First-principles data

When the gas-phase reaction ZnHCl → ZnCl + H is calculated with a collision-limit estimate on r2SCAN-D4//PBE0-D3(BJ) (remark: not checked against measurements), the log10 of an upper bound on the high-pressure rate constant in s⁻¹ (200 °C) is -19.7, the log10 of an upper bound on the high-pressure rate constant in s⁻¹ (300 °C) is -13.4 and the log10 of an upper bound on the high-pressure rate constant in s⁻¹ (400 °C) is -8.9.

When the gas-phase reaction SeMe2 → SeMe + Me is calculated with a collision-limit estimate on r2SCAN-D4//PBE0-D3(BJ) (remark: not checked against measurements), the log10 of an upper bound on the high-pressure rate constant in s⁻¹ (200 °C) is -8.8, the log10 of an upper bound on the high-pressure rate constant in s⁻¹ (300 °C) is -4.2 and the log10 of an upper bound on the high-pressure rate constant in s⁻¹ (400 °C) is -0.9.

We ran a collision-limit estimate on ωB97M-V//PBE0-D3(BJ) on the gas-phase reaction Si(NMe2)3(O2CH) → Si(NMe2)3 + O2CH (remark: not checked against measurements) and found that its log10 of an upper bound on the high-pressure rate constant in s⁻¹ (200 °C) is -39.8, its log10 of an upper bound on the high-pressure rate constant in s⁻¹ (300 °C) is -29.3 and its log10 of an upper bound on the high-pressure rate constant in s⁻¹ (400 °C) is -22.0.

We ran a collision-limit estimate on ωB97M-V//PBE0-D3(BJ) on the gas-phase reaction Si(CF3)(NMe2)3 → Si(CF3)(NMe2)2 + NMe2 (remark: not checked against measurements) and found that its log10 of an upper bound on the high-pressure rate constant in s⁻¹ (200 °C) is -26.2, its log10 of an upper bound on the high-pressure rate constant in s⁻¹ (300 °C) is -18.1 and its log10 of an upper bound on the high-pressure rate constant in s⁻¹ (400 °C) is -12.5.

We ran a collision-limit estimate on r2SCAN-D4//PBE0-D3(BJ) on the gas-phase reaction GeH3Cl → GeH2Cl + H (remark: not checked against measurements) and found that its log10 of an upper bound on the high-pressure rate constant in s⁻¹ (200 °C) is -19.7, its log10 of an upper bound on the high-pressure rate constant in s⁻¹ (300 °C) is -13.2 and its log10 of an upper bound on the high-pressure rate constant in s⁻¹ (400 °C) is -8.7.

When the gas-phase reaction Fe(CO)4(PEt3) → Fe(CO)3(PEt3) + CO is calculated with a collision-limit estimate on PBE0-D3(BJ) (remark: not checked against measurements; the functionals disagree widely; a ground state's spin is unsure), the log10 of an upper bound on the high-pressure rate constant in s⁻¹ (200 °C) is 0.7, the log10 of an upper bound on the high-pressure rate constant in s⁻¹ (300 °C) is 4.1 and the log10 of an upper bound on the high-pressure rate constant in s⁻¹ (400 °C) is 6.4.

When the gas-phase reaction ZrCl3Br → ZrCl3 + Br is calculated with a collision-limit estimate on ωB97M-V//PBE0-D3(BJ) (remark: not checked against measurements), the log10 of an upper bound on the high-pressure rate constant in s⁻¹ (200 °C) is -26.9, the log10 of an upper bound on the high-pressure rate constant in s⁻¹ (300 °C) is -19.4 and the log10 of an upper bound on the high-pressure rate constant in s⁻¹ (400 °C) is -14.0.

We ran a collision-limit estimate on r2SCAN-D4//PBE0-D3(BJ) on the gas-phase reaction Rh(allyl)(CO)3 → Rh(CO)3 + allyl (remark: not checked against measurements) and found that its log10 of an upper bound on the high-pressure rate constant in s⁻¹ (200 °C) is -3.8, its log10 of an upper bound on the high-pressure rate constant in s⁻¹ (300 °C) is 0.4 and its log10 of an upper bound on the high-pressure rate constant in s⁻¹ (400 °C) is 3.3.